Computed values

DFT-HSE06 predicts that spinel cadmium indium selenide has a computed E_gap of 1.1 eV. When CdIn2Se4 (α) is measured, the band gap is 1.51 eV (300 K, indirect, unpolarized, absorption). DFT-r2SCAN gives Mg3Ni2Al intermetallic [Fd-3m] a computed E_gap of 0.0 eV. DFT-HSE06 gives NaSr3GaSb2Te2 [P21/c] a computed E_gap of 1.4 eV. r2SCAN+D4 gives Ga2GeSe4 [P-3m1] a computed E_gap of 0.7 eV. DFT-HSE06 gives the calcium indium oxide Ca8In2O11 [C2/m] a computed E_gap of 3.6 eV. DFT-HSE06 gives the barium cerium oxide BaCe2O4 [Pnma] a computed E_gap of 1.9 eV. DFT-HSE06 predicts that InCN2F [Cmmm] has a computed E_gap of 2.2 eV. DFT-HSE06 gives In15RhO24 [C2] a computed E_gap of 1.5 eV. r2SCAN+rVV10 predicts that the strontium bismuth telluride Sr5Bi2Te2 [P21] has a computed E_gap of 1.4 eV. DFT-HSE06 gives the neodymium samarium tantalum oxide NdSm2Ta3O12 [P2/c] (remark: 4f levels left out) a computed E_gap of 5.6 eV. DFT-r2SCAN predicts that Ag3Si4H4I3 [P-1] has a computed E_gap of 1.8 eV. r2SCAN+rVV10 predicts that KHTe2O6F2 [P-1] has a computed E_gap of 3.4 eV. r2SCAN+rVV10 gives RaAc11Sb4Te8 [P4/mmm] a computed E_gap of 0.0 eV. DFT-r2SCAN gives Al4BeB2O10 [Pc] (no spin) a computed E_gap of 7.3 eV. r2SCAN+U gives the magnesium nickel oxide MgNi2O4 [Cccm] a computed E_gap of 1.2 eV. DFT-r2SCAN predicts that B11C3N10 [P-6m2] has a computed E_gap of 0.7 eV.